LDA predicts that a neutral arsenic monovacancy (V_As) in As1 Ga4 P3 in Cmc21, No. 36 (32-site supercell) (remark: doubtful) has a net spin magnetic moment per cell of 0.454 μ_B and a maximum local spin moment of 0.107 μ_B.
r2SCAN+rVV10 predicts that a vanadium substitutional on titanium (site 2 of 5) in Hf1 N4 O6 Ti5 in Cm, No. 8 (site fraction 1/15) has a net spin magnetic moment per cell of 1 μ_B and a maximum local spin moment of 0.712 μ_B.
r2SCAN predicts that a phosphorus substitutional on selenium (P_Se) (site 1 of 2) in a sheet of Ge4 S1 Se2 Te1 (site fraction 1/8) (remark: doubtful: it relaxed to a cell whose proportions differ from the given one's by over 8%) has a net spin magnetic moment per cell of 0.500 μ_B and a maximum local spin moment of 0.065 μ_B.
GAM gives a phosphorus substitutional on selenium (P_Se) (site 1 of 4) in F1 Se1 Y1 in P21/m, No. 11 (12.5% P-doped) (remark: doubtful: the moment doesn't fit the electron count, so bands are partly filled on this k-mesh) a net spin magnetic moment per cell of 0.601 μ_B and a maximum local spin moment of 0.202 μ_B.
r2SCAN predicts that a neutral F interstitial in CdZrF6 in Fm-3m (32-atom cell) has a net spin magnetic moment per cell of 1 μ_B and a maximum local spin moment of 0.856 μ_B.
r2SCAN+D3(BJ)-ATM gives Cs substituting for Ba in BaSF in C2/m (1 in 8) a net spin magnetic moment per cell of 1 μ_B and a maximum local spin moment of 0.108 μ_B.
BLYP gives a tantalum substitutional on barium (Ta_Ba) in BaNiO3 (barium nickel oxide) in P63mc, No. 186 (site fraction 1/6) a net spin magnetic moment per cell of 3 μ_B and a maximum local spin moment of 0.741 μ_B.
r2SCAN predicts that Ge substituting for Al (next to 8 Al and 4 W) in Ti2WAgAl8 in P4mm (1 in 16) (remark: doubtful: two programs disagree under PBEsol) has a net spin magnetic moment per cell of 0.000 μ_B.
r2SCAN+D3(BJ)-ATM predicts that a scandium substitutional on barium (Sc_Ba) (6-fold site) in Ba3 O8 P2 in R-3m, No. 166 (16.7% Sc-doped) has a net spin magnetic moment per cell of 1 μ_B.
SOGGA gives a tantalum substitutional on titanium (Ta_Ti) (site 3 of 3) in Li2Ti3O7 (lithium titanium oxide) in P21/m, No. 11 (site fraction 1/12) (remark: doubtful) a net spin magnetic moment per cell of 0.331 μ_B and a maximum local spin moment of 0.075 μ_B.
HSE12s gives an osmium substitutional on cobalt (Os_Co) in Ca2CoNiN2 (calcium cobalt nickel nitride) in Pmmm, No. 47 (site fraction 1/4) (remark: doubtful) a net spin magnetic moment per cell of 9 μ_B.
PBEsol gives a zinc substitutional on chromium (Zn_Cr) in Na3CrH6 (sodium chromium hydride) in R-3, No. 148 (site fraction 1/7) a net spin magnetic moment per cell of 19 μ_B and a maximum local spin moment of 2.189 μ_B.
PBEsol predicts that a nickel substitutional on magnesium (Ni_Mg) in C1 Mg1 N2 in R-3m, No. 166 (site fraction 1/16) has a net spin magnetic moment per cell of 2 μ_B and a maximum local spin moment of 1.433 μ_B.
LMBJ gives an iron substitutional on calcium (Fe_Ca) in cubic CaSiO3 perovskite in Pm-3m, No. 221 (site fraction 1/8) a net spin magnetic moment per cell of 4 μ_B and a maximum local spin moment of 3.766 μ_B.
BLYP+D3(BJ) gives Bi substituting for S in MgCdSSe in Pmc21 (1 in 8) a net spin magnetic moment per cell of 1 μ_B and a maximum local spin moment of 0.545 μ_B.
mBEEF gives a manganese substitutional on molybdenum (Mn_Mo) in alpha-MoO3 (12.5% Mn-doped) a net spin magnetic moment per cell of 1 μ_B and a maximum local spin moment of 0.938 μ_B.
r2SCAN gives a gallium substitutional on boron (Ga_B) in tusionite (MnB2SnO6) (site fraction 1/8) a net spin magnetic moment per cell of 20 μ_B and a maximum local spin moment of 4.473 μ_B.
PBEsol+D3(BJ) gives a tin substitutional on phosphorus (Sn_P) in Al2 As3 In2 P1 in P-4m2, No. 115 (site fraction 1/4) (remark: doubtful: the k-mesh, or the interpolation on it, may be too coarse) a net spin magnetic moment per cell of 0.286 μ_B and a maximum local spin moment of 0.097 μ_B.
r2SCAN+rVV10 gives an iron substitutional on nickel (Fe_Ni) in Rb2CdNiF6 (rubidium cadmium nickel fluoride) in Fm-3m, No. 225 (site fraction 1/4) (remark: not the ground state) a net spin magnetic moment per cell of 10 μ_B and a maximum local spin moment of 3.661 μ_B.
v2-sregTM predicts that a tellurium substitutional on indium (Te_In) in InVO4-V (site fraction 1/4) has a net spin magnetic moment per cell of 0.999 μ_B and a maximum local spin moment of 0.766 μ_B.
RS-DDH gives neutral titanium on the palladium site (Ti_Pd) in Ti2Pd2InSb (titanium palladium indium antimonide) in Fdd2, No. 43 (24-site supercell) a net spin magnetic moment per cell of 4 μ_B and a maximum local spin moment of 1.042 μ_B.
r2SCAN predicts that a palladium substitutional on ruthenium (Pd_Ru) (site 1 of 3) in Sc-Ru-Fe compound Sc6Ru5Fe in C2/m, No. 12 (site fraction 1/10) (remark: doubtful: the cells may be in different spin or electronic states, so their differences needn't come from the stated change) has a net spin magnetic moment per cell of 4.973 μ_B.
r2SCAN gives a germanium substitutional on indium (Ge_In) (site 1 of 2) in ScInO3 (scandium indium oxide) in R3, No. 146 (site fraction 1/8) (remark: doubtful) a net spin magnetic moment per cell of 0.407 μ_B and a maximum local spin moment of 0.015 μ_B.
LDA gives neutral selenium on the niobium site (Se_Nb) in Na3 Nb1 S2 Se2 in Fmm2, No. 42 (32-site supercell) a net spin magnetic moment per cell of 0.929 μ_B and a maximum local spin moment of 0.281 μ_B.
PBEsol gives an antimony substitutional on titanium (Sb_Ti) in tetragonal PbTiO3 (site fraction 1/8) (remark: doubtful) a net spin magnetic moment per cell of 0.110 μ_B and a maximum local spin moment of 0.023 μ_B.
PBEsol predicts that a neutral vanadium monovacancy (v_V) in cubic perovskite CsVF3 (40-site supercell) (remark: doubtful: the moment doesn't fit the electron count, so bands are partly filled on this k-mesh) has a net spin magnetic moment per cell of 1.221 μ_B and a maximum local spin moment of 2.349 μ_B.
PBEsol predicts that a neutral tin monovacancy (V_Sn) (site 4 of 6) in Ge1 Si5 Sn6 in P3m1, No. 156 (36-site supercell) (remark: doubtful) has a net spin magnetic moment per cell of 0.190 μ_B and a maximum local spin moment of 0.019 μ_B.
PBEsol gives an iridium substitutional on niobium (Ir_Nb) (site 1 of 2) in β-BiNbO4 (site fraction 1/4) (remark: doubtful: the moment doesn't fit the electron count, so bands are partly filled on this k-mesh) a net spin magnetic moment per cell of 1.38 μ_B and a maximum local spin moment of 0.539 μ_B.
r2SCAN+rVV10 predicts that an iron substitutional on nickel (Fe_Ni) in La2NiRuO6 (lanthanum nickel ruthenium oxide) in P21/c, No. 14 (site fraction 1/4) has a net spin magnetic moment per cell of 18 μ_B and a maximum local spin moment of 3.862 μ_B.
r2SCAN gives neutral aluminum on the phosphorus site (Al_P) in Al4 As3 P1 in I-42m, No. 121 (64-site supercell) a net spin magnetic moment per cell of 2 μ_B and a maximum local spin moment of 0.352 μ_B.
PBEsol+SOC predicts that a cerium substitutional on lanthanum (Ce_La) in LaIrH6 (lanthanum iridium hydride) in R-3m, No. 166 (site fraction 1/4) (remark: doubtful) has a net spin magnetic moment per cell of 0.945 μ_B and a maximum local spin moment of 0.887 μ_B.
HSE06 predicts that a neutral nickel monovacancy (V_Ni) (4-fold site) in Ni1 O3 Si1 in C2/c, No. 15 (40-site supercell) (remark: doubtful: two programs disagree under PBEsol) has a net spin magnetic moment per cell of 16 μ_B.